First-principles data

RuAl in Pm-3m, bound B–vacancy pair, with the vacancy on the Ru site,, B coordinated by 7 Ru and 1 Al, one Al displaced from its lattice site onto the Ru sublattice by DFT (r2SCAN) → shortest boron-ruthenium distance 2.17 Å, shortest boron-aluminum distance 2.82 Å, off-centre distance of boron from the closest ideal aluminum site (vacated) 0.36 Å
B solute at the Σ7(0001) twist GB in hcp Ru, interstitial dopant, areal concentration 2.26×10¹⁸ m⁻² by DFT (r2SCAN) (remark: the solute changed the boundary's structure) → shortest boron-ruthenium distance 2.08 Å, Bader partial charge on the B solute -0.09 e, additional expansion perpendicular to the boundary plane vs. the clean boundary 0.12 Å